When In3Rb2 (space group I4/mmm) is calculated with r2SCAN+rVV10, the magnetization M is 0.00 μB/atom.

When TaHfLuO6 (space group Imm2) is calculated with r²SCAN, the magnetization M is 0.00 μB/atom.